Calculated properties

We ran EAM (force field) on Pt2CoFe3 in P2/m, #10 and found that its bulk modulus is 181 GPa.
We ran GFN1-xTB (tight binding) on In4P2AsSb in I-4, #82 and found that its elastic constant C44 is 17.66 GPa, its Poisson's ratio (Hill average) is 0.384, its Vickers hardness (empirical estimate) is 2.246 GPa, its longitudinal speed of sound in a polycrystal is 3.892 km/s, its transverse speed of sound in a polycrystal is 1.688 km/s and its elastic Debye temperature is 185.8 K.
We ran PBEsol+D3(BJ) on white tin (tin) and found that its density of states within about 0.4 eV of the Fermi level is 0.442 states/eV per atom.
We ran r2SCAN on NiY in P6_3/mmc, #194 and found that its calculated band gap is 0.0 eV.